First-principles data

In2AlGaAs2Sb2 (No. 6) / PBEsol / volume 28.4 Å³ per atom
Cu3In2FeS6 (No. 5) / HSE06 (remark: not the ground state; doubtful: it includes the strain energy of another functional's geometry) / formation energy -0.59 eV per atom
SrGa4O7 (No. 15), uniaxial strain ∥ [010]: +1.5%, transverse dimensions constant / PBEsol / lowest optical phonon at the zone centre (negative if imaginary) 72.75 cm⁻¹ / mean electronic relative permittivity 3.383 / long-wavelength refractive index (mean over directions) 1.839
Sb3InSe2S2Te2 (No. 8) / PET-OMat-S+D3(BJ) (machine-learned potential) / shear modulus (Hill average) 16.66 GPa / Young's modulus (Hill average) 43.24 GPa / Poisson's ratio (Hill average) 0.298
Ca2Zn4S2TeSe3 (No. 5) / PBEsol / formation energy -0.97 eV per atom
Y4Hf3ZrPb4 (C2/m) / HSE06 / volume 26.6 Å³ per atom
TaNbV3Al (No. 160) / RPA@r2SCAN / energy of mixing from Nb2V3Al and Ta2V3Al in the R-3m structure 0.098 meV/atom
MnAg2SnTe4 (No. 121) / r2SCAN / lowest optical phonon at the zone centre (negative if imaginary) 31.73 cm⁻¹